Calculated properties

amorphous InGaZnO4 of low density (5.53 g/cm³), O atom (bonded to 2 In and 2 Zn; 2.97 Å from the defect) at an O vacancy holding one H (charge +1; as H on metal; the missing O was bonded to 1 Ga and 2 Zn; nearest metals Ga at 1.7 Å, Zn at 2.0 Å, Ga at 3.0 Å, Zn at 3.1 Å and Ga at 3.7 Å) | LAK on r2SCAN geometries (remark: such values missed their lab check; a learned potential made the glass) | ¹⁷O NMR quadrupolar coupling parameter C_Q -2.22 MHz